Calculated properties

According to r2SCAN, tetragonal B2BeOs5W2 [P4/mbm, #127] has a reflectance at 58.4 nm by TDDFT of 40.7 %, a reflectance at 30.4 nm by TDDFT of 0.96 %, a depth of absorption at 58.4 nm by TDDFT of 4.4 nm and a depth of absorption at 30.4 nm by TDDFT of 19.0 nm.